First-principles data

triclinic Cs₈Nb₂O₉ (space group P1̄); r2SCAN meta-GGA; volume: 26 Å³/atom